Simulation summary

Formula	Space group	System	Method	Remark	Result
AuPd$_2$RhMg$_4$	No. 166	Mg$_{\mathrm{Rh}}^{0}$ center, 32-atom cell	PBEsol	-	N(E) within ~0.4 eV of E$_F$ 0.383 states/eV per atom
L21 AlCu$_2$Ti	-	-	optB88-vdW	-	N(E) within ~0.4 eV of E$_F$ 0.484 states/eV per atom
SnVS$_3$Te	No. 156	Va$_{\mathrm{S}}^{0}$ center (site 1 of 3), 24-atom cell	LDA	doubtful: the cell, or its vacuum, may be too small for this result	N(E) within ~0.4 eV of E$_F$ 0.511 states/eV per atom; spin polarization near the Fermi level 20.31 %; M$_{tot}$ per cell 2.641 μB; largest atomic spin magnetic moment 1.308 μB
SnTi$_2$ZrS$_8$	No. 10	Ga$_{\mathrm{Sn}}$ center, 1 in 4	rVV10	-	N(E) within ~0.4 eV of E$_F$ 0.240 states/eV per atom
YRu4P12	Im-3	S substituting for P, 1 in 24	r2SCAN	-	N(E) within ~0.4 eV of E$_F$ 0.145 states/eV per atom
tetragonal Pt3MnY2Si4	No. 115	point defect Mo_Mn, on 1 of 4 sublattice sites	HSE12s	-	N(E) within ~0.4 eV of E$_F$ 0.311 states/eV per atom; spin polarization near the Fermi level 3.87 %; M$_{tot}$ per cell 11.87 μB; largest atomic spin magnetic moment 4.286 μB
Zr3TaPt2Ge4	Cm	-	vdW-DF3-opt2	-	N(E) within ~0.4 eV of E$_F$ 0.502 states/eV per atom
NiHf$_2$Si$_2$	No. 127	Ni$_{\mathrm{Si}}^{0}$ center, 30-atom cell	PBEsol	-	N(E) within ~0.4 eV of E$_F$ 0.419 states/eV per atom
In$_5$PtZr	No. 123	Cu$_{\mathrm{Pt}}$ center, 1 in 4	r2SCAN	-	N(E) within ~0.4 eV of E$_F$ 0.443 states/eV per atom
L21 AlCo$_2$Ti	-	Sc$_{\mathrm{Ti}}$ center, 1 in 8	r2SCAN	-	N(E) within ~0.4 eV of E$_F$ 0.367 states/eV per atom; spin polarization near the Fermi level 79.76 %; M$_{tot}$ per cell 7 μB; largest atomic spin magnetic moment 0.772 μB
NbPbF$_6$	No. 225	substitutional vanadium on the Nb site, 1 in 4	PBEsol	-	N(E) within ~0.4 eV of E$_F$ 0.532 states/eV per atom; spin polarization near the Fermi level 82.10 %; M$_{tot}$ per cell 4 μB; largest atomic spin magnetic moment 1.398 μB
Mo$_3$WP$_6$Sb$_2$	No. 8	-	r2SCAN	-	N(E) within ~0.4 eV of E$_F$ 0.193 states/eV per atom; shear modulus (VRH average) 111.0 GPa; polycrystalline Young's modulus (Hill) 270.3 GPa; Poisson's ratio (Hill) 0.217; v$_L$ (polycrystal) 6.364 km s⁻¹; shear sound speed (polycrystalline) 3.824 km s⁻¹
SnAg$_4$Ba$_2$Ge$_3$	No. 115	Ge$_{\mathrm{i}}^{0}$ center, 30-atom cell	HSE06	-	N(E) within ~0.4 eV of E$_F$ 0.339 states/eV per atom
CuTa$_8$N$_9$	No. 160	close pair	r2SCAN	-	N(E) within ~0.4 eV of E$_F$ 0.244 states/eV per atom; pair interaction energy (negative = attractive) -1.078 eV
luzonite Cu$_3$AsS$_4$	-	Cd$_{\mathrm{As}}$ center, 1 in 4	HSE06	-	N(E) within ~0.4 eV of E$_F$ 0.347 states/eV per atom
Al$_4$GaAu$_3$La$_2$	No. 21	-	r2SCAN	-	N(E) within ~0.4 eV of E$_F$ 0.419 states/eV per atom